MACE-MPA-0 (machine-learned potential) gives HfIr2Si2 in I4/mmm a volume of 15.5 Å³ per atom.
PET-MAD-S 1.6 (machine-learned potential) predicts that trigonal Hf2ZrCN2 in No. 156 (remark: without LO-TO splitting) has a highest zone-center phonon of 573 cm⁻¹.